First-principles data

Task: estimate the HSE06 result for a Zr_Sc center (next to 5 Cl and 1 Co) in scandium cobalt chloride Sc7CoCl12 (R-3, no. 148) (1 in 14).
Answer: substitution energy E_sub 0.76 eV

Q: What does r2SCAN give for an Y_Ca center (site 2 of 3) in intermetallic SrCa6Mg2 (P4/mmm, no. 123) (1 in 24)?
A: The substitution energy E_sub is 0.39 eV.

Task: estimate the HSE06 result for a Pb_Si center in iridium silicide Ir3Si (I4/mcm, no. 140) (1 in 8).
Answer: substitution energy E_sub 4.37 eV

Q: What does r2SCAN give for a Zr_Cu center in chalcopyrite CGSe (I-42d, no. 122) (1 in 8)?
A: The substitution energy E_sub is 1.14 eV.